Q: What does r2SCAN+rVV10 give for ScI3Cl2 (C2/m)?
A: The ΔHf is -1.33 eV/atom.

Task: estimate the DFT-r2SCAN result for LiPtTe (F-43m).
Answer: net magnetization 0.00 μB/atom

Q: What does optB86b-vdW give for GeBr2 (Pmn2_1)?
A: The net magnetization is 0.00 μB/atom.

Task: estimate the rev-vdW-DF2 result for TaBr2F2 (Immm).
Answer: net magnetization 0.00 μB/atom

Task: estimate the r2SCAN+rVV10 result for KAlSiTe4 (P4/nbm).
Answer: atomic volume 35.0 Å^3/atom

Task: estimate the optB86b-vdW result for W2TcSbSe5 (Cm).
Answer: calculated density 8.58 g cm⁻³

Q: What does DFT-r2SCAN give for SrTiN2 (P4/nmm)?
A: The optical permittivity ε_opt is 7.24, the lowest optical phonon frequency is 113 cm^-1, the maximum zone-center phonon frequency with LO-TO splitting is 848 cm^-1 and the Sr vibrational wavenumber (in phase with its own images) is 129 cm^-1.

Task: estimate the phonons alone in PBEsol, at 300 K result for NiBeSi (F-43m).
Answer: electron mean free path at room temperature 4.5 nm